Computed values

SrCuO2 in Cmcm, +1.12% shear strain between [001] and [100] by r2SCAN meta-GGA => density of states within about 0.2 eV of the Fermi level 0.169 states/eV per atom, energy relative to the unstrained cell 0.208 meV/atom, shear stress 0.404 GPa